First-principles data

Formula & Symmetry & Case & measured & Theory & Remark & net magnetization [μB/atom] \\
\hline
cubic Fe$_3$Rh & Pm$\bar{3}$m, No. 221 & - & Fe0.75Rh0.25 (alloy): saturation moment per atom 2.39 μB (0 K) & LDA+SOC & not the ground state & 1.9 \\
hexagonal Co$_3$Zn & P$\bar{6}$m2, No. 187 & - & - & r2SCAN meta-GGA & - & 1.3 \\
CsCl-type CoSi & Pm$\bar{3}$m, No. 221 & +2.25% shear, axes [001] and [110] & - & DFT (PBEsol) & - & 0.2 \\
cubic Ba$_2$RuBO$_6$ & Fm$\bar{3}$m, No. 225 & - & - & r²SCAN+SOC & not the ground state & 0.3 \\
Sr2MnO2Cl2 & I4/mmm & +0.8% uniaxial strain along [001] & - & MS1 & - & 0.7 \\
tetragonal CaRhCoP$_2$ & I$\bar{4}$m2, No. 119 & - & - & r²SCAN+rVV10 & - & 0.2 \\
Ru3PtNi2 & P3m1 & - & - & r2SCAN meta-GGA & - & 0.3 \\
triclinic AgMnInTe$_3$ & P1, No. 1 & +3% (100) biaxial strain, out-of-plane dimension fixed & - & r²SCANh & - & 0.0 \\
cubic VPt$_2$Al & Fm$\bar{3}$m, No. 225 & - & - & r2SCAN meta-GGA & - & 0.6 \\
full-Heusler Co$_2$FeSi & - & - & saturation moment per atom 1.49 μB (at 4.2 or 5 K) & AM05 & - & 1.3 \\
Fe6ZnSi & P4/mmm & - & - & r2SCAN meta-GGA & - & 1.8 \\
TiRh2NiB & P4/mmm & - & - & r²SCAN+rVV10 & - & 0.2 \\
cubic Mo$_3$Co & Pm$\bar{3}$n, No. 223 & in the Mo$_3$Al lattice & - & DFT (PBEsol) & - & 0.4 \\
cubic NbCo$_5$ & F$\bar{4}$3m, No. 216 & under 6 GPa & - & HSE06 hybrid DFT & - & 1.4 \\
trigonal GdSc$_3$In$_2$N$_6$ & P3m1, No. 156 & - & - & SOGGA & - & 0.6 \\
rhombohedral AgCuF$_6$ & R$\bar{3}$, No. 148 & - & - & AM05 & doubtful: a missing or small moment may come from starting with too little spin, or none & 0.0 \\
tau-MnAl & P4/mmm, No. 123 & - & - & LDA+SOC & - & 1.1 \\
trigonal HfVSe$_2$Te$_2$ & P$\bar{3}$m1, No. 164 & - & - & r²SCAN+D3(BJ) & - & 0.2 \\
cubic Ba$_2$RuInO$_6$ & Fm$\bar{3}$m, No. 225 & +1.5% (111) biaxial strain, out-of-plane dimension fixed & - & AM05 & not the ground state & 0.3 \\
rhombohedral CuPtF$_6$ & R$\bar{3}$, No. 148 & +2% strain applied along the [0001] axis & - & r2SCAN meta-GGA & - & 0.1 \\
tetragonal FeMn$_4$ & I4/m, No. 87 & under 8 GPa & - & HSE06 hybrid DFT & - & 0.0 \\
monoclinic Fe$_5$Ga & C2/m, No. 12 & +1.6% strain applied along the [010] axis & - & DFT (PBEsol) & - & 1.8 \\
MoRuIrO6 & P3m1 & -0.5% biaxial strain in the (0001) plane & - & PBEsol+U & - & 0.2 \\
hexagonal VPtSi & P6$_3$/mmc, No. 194 & - & - & TM & - & 0.3 \\